{"formula": "bare GaAs(110) slab", "case": "recoil ejection of As from the surface, 50° off-normal (outward) kick at a random open azimuth to the topmost As with 3 As-Ga bonds to the surface, 10.06 eV, one trajectory, 1.35 nm² cell, 0 K", "xc": "r²SCAN molecular dynamics", "magnetic moment from the spin density inside the As's atomic spheres at a simulation time of 139.68 fs [μ_B]": 1.18, "magnetic moment from the spin density inside the As's atomic spheres at a simulation time of 175.7 fs [μ_B]": 1.24}